Simulation summary

We ran PET-OMat-S (machine-learned potential) on Ga7As5Sb2 [I-4m2, no. 119] and found that its elastic modulus C44 is 44.03 GPa, its ν_VRH is 0.239, its empirically predicted hardness H_V is 5.208 GPa, its speed of sound (longitudinal, polycrystalline) is 4.425 km/s, its aggregate shear-wave velocity V_S is 2.591 km/s and its Debye temperature from elastic wave velocities is 290.5 K. When YPd2Ag4 intermetallic [I4/mmm, no. 139] is calculated with PET-OMAD-S (machine-learned potential), the elastic modulus C44 is 24.94 GPa, the ν_VRH is 0.382, the speed of sound (longitudinal, polycrystalline) is 4.055 km/s, the aggregate shear-wave velocity V_S is 1.771 km/s and the Debye temperature from elastic wave velocities is 228.2 K. We ran PET-OMat-S (machine-learned potential) on InAl3P2Sb2 [P-4m2, no. 115] and found that its elastic modulus C44 is 41.43 GPa, its ν_VRH is 0.266, its empirically predicted hardness H_V is 4.828 GPa, its speed of sound (longitudinal, polycrystalline) is 5.073 km/s, its aggregate shear-wave velocity V_S is 2.863 km/s and its Debye temperature from elastic wave velocities is 317.3 K. We ran PET-MAD-S 1.6+D3(BJ) (machine-learned potential) on the gallium aluminum antimonide Ga3Al4Sb7 [R3m, no. 160] and found that its elastic modulus C44 is 23.11 GPa, its ν_VRH is 0.280, its empirically predicted hardness H_V is 4.055 GPa, its speed of sound (longitudinal, polycrystalline) is 4.273 km/s, its aggregate shear-wave velocity V_S is 2.361 km/s and its Debye temperature from elastic wave velocities is 255.6 K.